{"formula": "CoF2", "sg": "P42/mnm", "measured": "formation enthalpy = -666 kJ/mol (tetragonal)", "xc": "optB88-vdW//rev-vdW-DF2", "remark": "not checked against measurements; open d shells are described poorly without a U", "formation energy [eV per atom]": -1.91}